DFT results

| Crystal | System | Method | Remark | Soft TO mode frequency for E ∥ a [cm^-1] | Soft-mode frequency ω_s in the b direction [cm^-1] | Soft-mode frequency (E ∥ c) [cm^-1] | Δε_soft/ε_ion along a | Soft-mode dielectric strength normalised to the sum over all polar phonons (E ∥ b) | Fraction of the c-axis ionic permittivity due to the soft mode |
|---|---|---|---|---|---|---|---|---|---|
| perovskite modification of BaTiO3 | +2% biaxial strain in the (001) film plane, Amm2 symmetry, axes of the pseudocubic cell with a ≤ b | r2SCAN+rVV10 | this method missed its lab check; the cell is polar, so this may be a frozen ferroelectric's response; r2SCAN+rVV10 missed a lab check of how strain shifts anatase's soft mode | 163 | 163 | 135 | 0.21 | 0.21 | 0.97 |
| perovskite SrHfO3 | (110) film at 0% biaxial strain, space group P-1, pseudocubic axes a ≤ b | LDA | the same calculation in r2SCAN+rVV10 missed its lab check; r2SCAN+rVV10 missed a lab check of how strain shifts anatase's soft mode | 129 | 190 | 190 | 0.24 | 0.20 | 0.20 |
| Ba-substituted perovskite SrTiO3 (4 Ba on Sr sites per 8 formula units) | one quasi-random cell, (001) film at +1% biaxial strain, space group Ama2, pseudocubic axes a ≤ b | LDA | the same calculation in r2SCAN+rVV10 missed its lab check; for one orientation of the dopants; the cell is polar, so this may be a frozen ferroelectric's response; r2SCAN+rVV10 missed a lab check of how strain shifts anatase's soft mode; omits the quantum motion that keeps real SrTiO3 non-polar | 142 | 142 | 93 | 0.26 | 0.26 | 0.45 |
| oxygen-deficient Mg-doped rutile TiO2 (1 Ti-site Mg and 1 O vacancy in 8 f.u.) | film orientation: (110), biaxial strain: -2%, space group: Cm, configuration: lowest in energy found, axes: ideal rutile cell with a ≤ b | PBEsol | the same calculation in r2SCAN+rVV10 missed its lab check; for one orientation of the dopants; the cell is polar, so this may be a frozen ferroelectric's response; r2SCAN+rVV10 missed a lab check of how strain shifts anatase's soft mode; undoped rutile TiO2 comes out much too soft | 87 | 87 | 158 | 0.39 | 0.39 | 0.17 |
| rutile TiO2 with 1 Zn for Ti and 2 Ta for Ti in 8 formula units | lowest arrangement found, stress-free, space group Imm2, the ideal rutile cell's axes a ≤ b | r2SCAN+rVV10 | this method missed its lab check; functionals disagree on whether it's polar; the cell is polar, so this may be a frozen ferroelectric's response; undoped rutile TiO2 comes out much too soft | 57 | 57 | 87 | 0.48 | 0.48 | 0.10 |
| perovskite BaTiO3 with 4 Sn for Ti in 8 formula units | one quasi-random cell, stress-free, space group Cc, pseudocubic axes a ≤ b ≤ c | r2SCAN+rVV10 | this method missed its lab check | 240 | 228 | 228 | 0.26 | 0.12 | 0.12 |
| La/Al co-doped SrTiO3 perovskite (1 La replacing Sr and 1 Al replacing Ti per 4 f.u.) | lowest-energy configuration found, (110) film under +2% biaxial strain, space group P1, pseudocubic axes with a ≤ b | LDA | the same calculation in r2SCAN+rVV10 missed its lab check; functionals disagree on how polar it is; for one orientation of the dopants; the cell is polar, so this may be a frozen ferroelectric's response; r2SCAN+rVV10 missed a lab check of how strain shifts anatase's soft mode; omits the quantum motion that keeps real SrTiO3 non-polar | 81 | 68 | 130 | 0.48 | 0.18 | 0.43 |
| anatase polymorph of TiO2 | (100) film at +3% biaxial strain, space group Imma, the ideal anatase cell's axes | PBEsol | the same calculation in r2SCAN+rVV10 missed its lab check; r2SCAN+rVV10 missed a lab check of how strain shifts anatase's soft mode | 276 | 140 | 307 | 0.69 | 0.97 | 0.98 |
| perovskite modification of LaAlO3 | (001) epilayer with -3% biaxial strain, sp. gr. I4/mcm, pseudocubic a ≤ b | LDA | the same calculation in r2SCAN+rVV10 missed its lab check; r2SCAN+rVV10 missed a lab check of how strain shifts anatase's soft mode | 209 | 209 | 203 | 0.72 | 0.72 | 0.75 |
| rutile-structured TiO2 with Ti-site Si substitution (1 in 8 f.u.) | C2/m phase in a (001) film, misfit strain u_m = 0%, referred to ideal rutile axes a ≤ b | LDA | the same calculation in r2SCAN+rVV10 missed its lab check; r2SCAN+rVV10 missed a lab check of how strain shifts anatase's soft mode; undoped rutile TiO2 comes out much too soft | 160 | 160 | 124 | 0.29 | 0.29 | 0.40 |
| oxygen-deficient Al-doped rutile TiO2 (2 Ti-site Al and 1 O vacancy in 16 f.u.) | (101) epilayer, +1% biaxial strain, most stable atomic arrangement identified, sp. gr. P1, crystallographic axes of ideal rutile | LDA | the same calculation in r2SCAN+rVV10 missed its lab check; the rutile cell can't hold a distortion that may lower it; for one orientation of the dopants; the cell is polar, so this may be a frozen ferroelectric's response; r2SCAN+rVV10 missed a lab check of how strain shifts anatase's soft mode; undoped rutile TiO2 comes out much too soft | 35 | 56 | 35 | 0.17 | 0.15 | 0.93 |
| SrTiO3 perovskite with 2 Ga on Ti sites and 1 oxygen vacancy per 4 f.u. | lowest arrangement found, stress-free, space group Amm2, pseudocubic axes a ≤ b ≤ c | r2SCAN+rVV10 | this method missed its lab check; omits the quantum motion that keeps real SrTiO3 non-polar | 106 | 95 | 116 | 0.12 | 0.51 | 0.29 |
| TiO2 (anatase, 8 f.u.) with Bi on 1 of the Ti sites and 1 H in interstitial positions | energetically preferred among sampled configurations, mechanically free, P1 structure, axes a ≤ b of the anatase parent cell | r2SCAN+rVV10 | this method missed its lab check; the cell is polar, so this may be a frozen ferroelectric's response | 229 | 99 | 313 | 0.12 | 0.28 | 0.10 |
| rutile TiO2 with 1 Zr for Ti in 8 formula units | stress-free, space group C2/m, the ideal rutile cell's axes a ≤ b | r2SCAN+rVV10 | this method missed its lab check; undoped rutile TiO2 comes out much too soft | 55 | 55 | 79 | 0.27 | 0.27 | 0.58 |
| rutile TiO2 with 1 Ba for Ti and 2 Ta for Ti in 16 formula units | lowest arrangement found, stress-free, space group P1, the ideal rutile cell's axes a ≤ b | LDA | the same calculation in r2SCAN+rVV10 missed its lab check; the rutile cell is partly reconstructed; the rutile cell can't hold a distortion that may lower it; the cell is polar, so this may be a frozen ferroelectric's response; undoped rutile TiO2 comes out much too soft | 90 | 153 | 57 | 0.12 | 0.37 | 0.25 |
| (110)-oriented rock-salt SrO/BaO superlattice | 3 and 1 cation planes in turn, stress-free, space group Pmmm, pseudocubic axes a ≤ b | LDA | the same calculation in r2SCAN+rVV10 missed its lab check | 52 | 52 | 145 | 0.45 | 0.45 | 0.75 |
| TiO2 in the rutile structure | (101) film strained 50% of the way to the lattice of WO2, space group P1, the ideal rutile cell's axes | r2SCAN+rVV10 | this method missed its lab check; its symmetry isn't settled; r2SCAN+rVV10 missed a lab check of how strain shifts anatase's soft mode; undoped rutile TiO2 comes out much too soft | 98 | 84 | 98 | 0.27 | 0.16 | 0.25 |
| TiO2 in the rutile structure | P21/c film in (101) orientation, in-plane lattice locked to RhO2, ideal rutile coordinate system | r2SCAN+rVV10 | this method missed its lab check; r2SCAN+rVV10 missed a lab check of how strain shifts anatase's soft mode; undoped rutile TiO2 comes out much too soft | 115 | 147 | 115 | 0.75 | 0.93 | 0.44 |
| SrTiO3–CaTiO3 perovskite superlattice with (111) orientation | 1 and 1 cation planes in turn, stress-free, space group Pmn21, pseudocubic axes a ≤ b ≤ c | LDA | the same calculation in r2SCAN+rVV10 missed its lab check; the cell is polar, so this may be a frozen ferroelectric's response; omits the quantum motion that keeps real SrTiO3 non-polar | 102 | 103 | 103 | 0.91 | 0.51 | 0.51 |
| TiO2 (anatase, 8 f.u.) with Y on 2 of the Ti sites and 2 Li in interstitial positions | lowest-energy arrangement identified, zero stress, space group P-1, ideal anatase cell setting with a ≤ b | r2SCAN+rVV10 | this method missed its lab check; the anatase cell is partly reconstructed | 165 | 181 | 137 | 0.10 | 0.11 | 0.12 |
| anatase-phase TiO2 in which 1 Ga and 1 V replace Ti atoms in a cell of 8 formula units | lowest-energy arrangement identified, zero stress, space group P-42m, ideal anatase cell setting with a ≤ b | LDA | the same calculation in r2SCAN+rVV10 missed its lab check | 245 | 245 | 319 | 0.51 | 0.51 | 0.36 |
| anatase TiO2 supercell of 16 formula units with 1 Ga and 1 Ta substituting for Ti | lowest-energy ordering found, stress-free Pmm2 structure, ideal anatase setting with a ≤ b | r2SCAN+rVV10 | this method missed its lab check | 250 | 248 | 327 | 0.58 | 0.72 | 0.35 |
| perovskite SrTiO3 | (001) film at +2% biaxial strain, space group Ima2, pseudocubic axes a ≤ b | PBEsol | the same calculation in r2SCAN+rVV10 missed its lab check; the cell is polar, so this may be a frozen ferroelectric's response; r2SCAN+rVV10 missed a lab check of how strain shifts anatase's soft mode; omits the quantum motion that keeps real SrTiO3 non-polar | 54 | 54 | 63 | 0.27 | 0.28 | 0.16 |
| rutile TiO2 with 2 Al for Ti and 1 O vacancy in 16 formula units | lowest arrangement found, (110) film strained 50% of the way to the lattice of IrO2, space group Cm, the ideal rutile cell's axes a ≤ b | PBEsol | the same calculation in r2SCAN+rVV10 missed its lab check; the rutile cell can't hold a distortion that may lower it; for one orientation of the dopants; the cell is polar, so this may be a frozen ferroelectric's response; r2SCAN+rVV10 missed a lab check of how strain shifts anatase's soft mode; undoped rutile TiO2 comes out much too soft | 70 | 70 | 102 | 0.11 | 0.11 | 0.16 |